Compound & Symmetry & System & Method & Remark & Result \\
\hline
wurtzite ZnS with Mg on 50% of the cation sites & - & stress-free, one quasi-random Zn24Mg24S48 cell & hybrid DFT (HSE06) & not checked against measurements & longitudinal sound speed along c at open circuit 6.15 km/s \\
oxidative attack of H2O2 on the Si–Ge bond of the Si(GeH3)(OH)2–GeH3 cluster model of SiGe in water & - & 4 additional explicit water molecules, 1 M etchant, stepwise oxidation & r²SCAN-D4/SMD//B3LYP-D4 & this method missed its lab check & Gibbs energy of the reactant complex relative to the separated reactants (25 °C) 8.3 kJ/mol; Gibbs energy of the first transition state relative to the separated reactants (Si-O forms and H transfer, 25 °C) 52.3 kJ/mol; Gibbs energy of the intermediate relative to the separated reactants (adduct, 25 °C) 48.7 kJ/mol; Gibbs energy of the second transition state relative to the separated reactants (Ge-O forms, Si-Ge breaks, O-O breaks and 2 H transfers, 25 °C) 34.9 kJ/mol; Gibbs energy of the product complex relative to the separated reactants (25 °C) -452.1 kJ/mol \\
the reaction CH3CH2OH* → CH3CH2O* + H* on Rh(111) precovered with 3.0 CH2CHCH2 per nm² & - & 1.01 nm² cell & RPBE//rev-vdW-DF2 & it binds differently on the clean surface & energy of the transition state less that on the clean surface, both relative to the gas 0.33 eV \\
gaseous PtMe3(NH2) & - & name: amidotrimethylplatinum & B2GP-PLYP-D3(BJ)//ωB97X-D3(BJ) & not checked against measurements & vertical ionization energy 8.32 eV; adiabatic ionization energy 7.61 eV; vertical electron affinity 0.32 eV; adiabatic electron affinity 1.30 eV \\
N2H4 on the (110) surface of molybdenum precovered with 5.3 iodine atoms per nm² & - & slab area 1.12 × 10⁻¹⁴ cm² per cell & rev-vdW-DF2 & - & net Bader charge on the adsorbate 0.06 e; work function change on adsorption -0.22 eV; highest harmonic wavenumber of the adsorbate 3340 cm-1 \\
(10-10) face of AlN, otherwise bare & - & reaction Al(CH3)2* + H* → AlCH3* + CH4(g) (elimination from an adsorbed fragment; the group's CH3 leaves with the other site's H) at two bonded surface atoms (Al-H and N-Al(CH3)2), simulation box cross-sectional area: 1.23 nm2 & RPBE//r²SCAN+rVV10 & not checked against measurements; a higher saddle may lie on the way; the forward barrier counts from a state in which a bond has already changed; the saddle covers only a later part of the step; the saddle covers only part of the step; the surface rearranged as it relaxed & reverse barrier (from the adsorbed products) 0.94 eV \\
ordered Hf0.5Zr0.5O2 & Pc, monoclinic & C_O-C_O pair, ordered alloy, ground-state structure in each charge state & DD-r²SCAN & not checked against measurements & lowest principal value of the elastic dipole (positive if it expands the crystal) (charge 0) -4.4 eV; middle principal value of the elastic dipole (positive if it expands the crystal) (charge 0) 12.7 eV; highest principal value of the elastic dipole (positive if it expands the crystal) (charge 0) 24.1 eV \\
amorphous Ta2O5 with 4.7 OH per nm² & - & C atom (in C3H8AlO2; bonded to 3 H and C; one of 2 alike) of the adsorbed product of the step O-AlMe(OiPr)* + H2O → O-Al(OH)(OiPr)* + CH4 (earlier: AlMe2(OiPr) monomer binds at O-H and loses Me as CH4), coverage 0.79 per nm² & HSE06 ΔSCF on r²SCAN+rVV10 geometries & its lab check passed, but had no case like this; one small patch, and a learned potential made the glass; the surface is metastable, as it has a lower form; the product may have lower forms & core-level C 1s binding energy (from the vacuum level of the adsorbate-free surface, calibrated to one measured line) 289.20 eV \\
cubic HfN & Fm-3m, cubic & Br bound to the N vacancy, Br with 6 Hf and 12 N neighbors & RPBE on rescaled r²SCAN geometries & not checked against measurements; the small cell strains the interstitial, raising its energy & binding energy of interstitial Br to the vacancy (positive if they attract, without zero-point energy) 5.25 eV; binding energy of interstitial Br to the vacancy (positive if they attract, with zero-point energy from r2SCAN) 5.25 eV \\
SiCl4 adsorption on the Ru/Si-terminated CsCl-type RuSi(110) surface bearing 6.2 Cl per nm² & - & slab area 0.97 × 10⁻¹⁴ cm² per cell & RPBE//rev-vdW-DF2 & the same calculation in rev-vdW-DF2 missed its lab check on clean surfaces & adsorption energy (negative if bound) 0.20 eV; change in adsorption energy from the clean surface (positive if weaker) -0.20 eV \\
MoBr3(ads) → MoBr2(ads) + Br(ads) on tetragonal MoSi2(110) (Mo/Si termination) & - & - & RPBE//rev-vdW-DF2 & this method puts whole depositions too far uphill & reaction energy (each species adsorbed separately) 0.04 eV \\
amorphous Si3N4 terminated with 4.3 F and 4.3 NH per nm² & - & Cl atom (bonded to Zr; one of 4 alike) of intact adsorbed ZrCl4, coverage 0.86 × 10¹⁴ cm⁻² & HSE06 ΔSCF on r²SCAN+rVV10 geometries & its lab check passed, but had no case like this; one small patch, and a learned potential made the glass; the surface is metastable, as it has a lower form & core-level Cl 2p3/2 binding energy (from the vacuum level of the adsorbate-free surface, calibrated to one measured line) 203.89 eV \\
amorphous In-Ga-Zn-O (In:Ga:Zn = 4:1:1) & - & O atom (bonded to 3 In and 1 Zn; 3.73 Å from the defect) at interstitial H (charge +1; as a hydroxyl; nearest metals Ga at 2.6 Å, In at 2.6 Å, In at 2.8 Å, In at 3.0 Å and In at 3.3 Å) & HSE06 on r²SCAN geometries & such values missed their lab check; a learned potential made the glass; the structure isn't a minimum in HSE06; includes a lasting rearrangement of the glass & quadrupole coupling C_Q of ¹⁷O -2.74 MHz \\
homogeneous gas-phase silylation step Mo(CH2CHCH2)4 + Si2H6 → Mo(CH2CHCH2)3(SiH3) + SiH3CH2CHCH2 & - & - & transition-state theory with Eckart tunneling on r²SCAN-D4//ωB97X-D3(BJ) & not checked against measurements; part of the path wasn't followed, so the barrier may be higher & log10 of the rate constant in cm³ molecule⁻¹ s⁻¹ (100 °C, high-pressure limit) -43.2; log10 of the rate constant in cm³ molecule⁻¹ s⁻¹ (200 °C, high-pressure limit) -37.2; log10 of the rate constant in cm³ molecule⁻¹ s⁻¹ (300 °C, high-pressure limit) -33.3; log10 of the rate constant in cm³ molecule⁻¹ s⁻¹ (400 °C, high-pressure limit) -30.5 \\
alpha-Al2O3 & R-3c & Hf on Al's site next to Si on Al's site, in its lowest form at each charge & hybrid DFT (HSE06) & the pair may not be bound; not checked against measurements & change in formation energy at a hydrostatic volume change of -1.5% (charge +2, Fermi level at the valence band top) 212 meV; change in formation energy at a hydrostatic volume change of +1.5% (charge +2, Fermi level at the valence band top) -205 meV; change in formation energy at -2% biaxial strain in the (001) plane (charge +2, Fermi level at the valence band top) 601 meV; change in formation energy at +2% biaxial strain in the (001) plane (charge +2, Fermi level at the valence band top) -131 meV; change in formation energy at -1% strain under uniaxial stress along [100] in the most favourable orientation (charge +2, Fermi level at the valence band top) 89 meV; change in formation energy at +1% strain under uniaxial stress along [100] in the most favourable orientation (charge +2, Fermi level at the valence band top) -42 meV \\
oxidative attack of H2O2 on the Ga–As bond of the Ga(OH)2(H2O)–AsH2 cluster model of GaAs in water & - & +1 explicit H2O, [etchant] = 1 M, multi-step oxidation mechanism & ωB97M-V/SMD//B3LYP-D4 & this method missed its lab check; includes the metal's uptake of water; the metal may hold too few waters & electronic energy of the first transition state relative to the separated reactants (Ga-O forms and Ga-O breaks) -22.4 kJ/mol; electronic energy of the first intermediate relative to the separated reactants (with the bond whole and a new group other than water on the metal) -36.9 kJ/mol; electronic energy of the second transition state relative to the separated reactants (3 H transfers) 43.3 kJ/mol; electronic energy of the second intermediate relative to the separated reactants (with the bond whole and a new group other than water on the metal) -10.3 kJ/mol \\